crystal  system  method  remark  core-level Bi 4f7/2 binding-energy shift (relative to Bi bonded to 3 Cl in gaseous BiCl3) [eV]
α-cristobalite SiO2(101) with 4.9 single silanols per nm²  Bi atom (in C6H18BiClSbSi2; bonded to Cl and Sb, and to O of the surface) of the adsorbed product of the step O-BiCl2* + Sb(SiMe3)3 → O-BiCl(Sb(SiMe3)2)* + SiMe3Cl (earlier: BiCl3 binds at O-H and loses Cl as HCl), coverage 0.61 per nm²  HSE06 ΔSCF on r²SCAN+rVV10 geometries  not checked against measurements; the product may have lower forms; less sure, as electrons probably drifted into a level that the hole pulls down  -2.20